- Sr3Al2Ge2 (C2/m): r²SCAN average Bader volume per Sr atom 21.7 Å3, average Bader volume per Al atom 27.4 Å3, average Bader volume per Ge atom 40.8 Å3
- InAl2CrSe6 (C2/c): r²SCAN average Bader volume per In atom 16.7 Å3, average Bader volume per Al atom 6.3 Å3, average Bader volume per Cr atom 11.3 Å3, average Bader volume per Se atom 32.6 Å3